Task: estimate the Boltzmann equation in r2SCAN result for Ba6Ga2O in P21/c, No. 14 (remark: without scattering by electrons or spins; metallic, and in good metals electrons carry most of the heat; the lattice part leaves out scattering by electrons, so may be too high).
Answer: r2SCAN anisotropy ratio (max/min) of the lattice thermal conductivity κ_L at 300 K 1.24, r2SCAN phonon thermal conductivity κ_ph in the direction of poorest heat conduction at 300 K 0.62 W/m·K and lattice thermal conductivity (κ_xx + κ_yy + κ_zz)/3 at 300 K (r2SCAN, BTE) 0.70 W/m·K

Task: estimate the Boltzmann equation in r2SCAN result for Cu3In2GaS6 in C2, No. 5.
Answer: r2SCAN anisotropy ratio (max/min) of the lattice thermal conductivity κ_L at 300 K 1.07, r2SCAN phonon thermal conductivity κ_ph in the direction of poorest heat conduction at 300 K 6.65 W/m·K, mode-averaged phonon linewidth normalized by frequency at 300 K with the r2SCAN meta-GGA 2.5 % and lattice thermal conductivity (κ_xx + κ_yy + κ_zz)/3 at 300 K (r2SCAN, BTE) 6.85 W/m·K

Q: What does Boltzmann equation in r2SCAN give for Mg4CdSe5 in P3m1?
A: The r2SCAN anisotropy ratio (max/min) of the lattice thermal conductivity κ_L at 300 K is 2.62, the r2SCAN phonon thermal conductivity κ_ph in the direction of poorest heat conduction at 300 K is 4.17 W/m·K, the mode-averaged phonon linewidth normalized by frequency at 300 K with the r2SCAN meta-GGA is 1.1 % and the lattice thermal conductivity (κ_xx + κ_yy + κ_zz)/3 at 300 K (r2SCAN, BTE) is 8.68 W/m·K.

Q: What does Boltzmann equation in r2SCAN give for Be2PbGeSb4 in I-4 (remark: without scattering by electrons; metallic, and in good metals electrons carry most of the heat; the lattice part leaves out scattering by electrons, so may be too high)?
A: The r2SCAN anisotropy ratio (max/min) of the lattice thermal conductivity κ_L at 300 K is 1.32, the r2SCAN phonon thermal conductivity κ_ph in the direction of poorest heat conduction at 300 K is 10.94 W/m·K and the lattice thermal conductivity (κ_xx + κ_yy + κ_zz)/3 at 300 K (r2SCAN, BTE) is 13.26 W/m·K.

Task: estimate the Boltzmann equation in r2SCAN result for Cu2SiTe3 in Cc.
Answer: r2SCAN anisotropy ratio (max/min) of the lattice thermal conductivity κ_L at 300 K 1.06, r2SCAN phonon thermal conductivity κ_ph in the direction of poorest heat conduction at 300 K 6.12 W/m·K, mode-averaged phonon linewidth normalized by frequency at 300 K with the r2SCAN meta-GGA 1.3 % and lattice thermal conductivity (κ_xx + κ_yy + κ_zz)/3 at 300 K (r2SCAN, BTE) 6.25 W/m·K

Task: estimate the Boltzmann equation in r2SCAN result for Ra2IrO5 in Pnma, No. 62 (remark: without scattering by spins).
Answer: r2SCAN anisotropy ratio (max/min) of the lattice thermal conductivity κ_L at 300 K 2.18, r2SCAN phonon thermal conductivity κ_ph in the direction of poorest heat conduction at 300 K 1.08 W/m·K and lattice thermal conductivity (κ_xx + κ_yy + κ_zz)/3 at 300 K (r2SCAN, BTE) 1.62 W/m·K

Q: What does Boltzmann equation in r2SCAN give for AgCuZnSnTe4 in I-4, No. 82 (remark: without scattering by electrons)?
A: The r2SCAN anisotropy ratio (max/min) of the lattice thermal conductivity κ_L at 300 K is 1.2, the r2SCAN phonon thermal conductivity κ_ph in the direction of poorest heat conduction at 300 K is 3.04 W/m·K and the lattice thermal conductivity (κ_xx + κ_yy + κ_zz)/3 at 300 K (r2SCAN, BTE) is 3.45 W/m·K.

Task: estimate the Boltzmann equation in r2SCAN result for Zr3AuO in Cmcm, No. 63 (remark: without scattering by electrons; metallic, and in good metals electrons carry most of the heat; the lattice part leaves out scattering by electrons, so may be too high).
Answer: r2SCAN anisotropy ratio (max/min) of the lattice thermal conductivity κ_L at 300 K 1.49, r2SCAN phonon thermal conductivity κ_ph in the direction of poorest heat conduction at 300 K 3.55 W/m·K and lattice thermal conductivity (κ_xx + κ_yy + κ_zz)/3 at 300 K (r2SCAN, BTE) 4.32 W/m·K